First-principles data

Calculations on ScAlIn intermetallic (F4̄3m) with HSE06 yield a calculated bandgap energy of 0.0 eV.
Calculations on 1T-vanadium ditelluride (P3̄m1) (-3% biaxial strain in the (0001) plane) with HSE06+D3(BJ) yield a lowest zone-center optical phonon frequency (negative if imaginary) of 100.5 cm^-1.
Calculations on CoNi₃Al₈ intermetallic (Pm3̄m) with HSE06 yield a volume per atom of 15 A^3/atom.
Calculations on ZrPtGa intermetallic (P6₃/mmc) (+1.5% uniaxial strain along [11-20]) with SOGGA yield an average DOS within approximately ±0.2 eV of the Fermi level of 0.510 states/eV per atom and a uniaxial tensile stress (negative in compression) of 3.331 GPa.
Calculations on BaRh2GaAs (I4mm) (+0.5% biaxial strain in the (100) plane) with HSE06 yield an average DOS within approximately ±0.2 eV of the Fermi level of 0.202 states/eV per atom, an energy relative to the unstrained structure of 0.423 meV per atom and a direction-averaged in-plane stress σ_ip (positive for tension) of 0.634 GPa.
Calculations on MgCdSi₂Sb₃As (P1) with r²SCAN+rVV10 (remark: doubtful: it includes the strain energy of another functional's geometry) yield a formation energy per atom of -0.1 eV atom⁻¹.
Calculations on LaIrCu (P-6m2) with HSE06 yield an average DOS within approximately ±0.2 eV of the Fermi level of 0.456 states/eV per atom and a mean Fermi velocity ⟨v_F⟩ of 5.046 10⁵ m/s.
Calculations on Sc₆CuAuIn₄ intermetallic (I4/mmm) with WC yield an average DOS within approximately ±0.4 eV of the Fermi level of 0.851 states/eV per atom.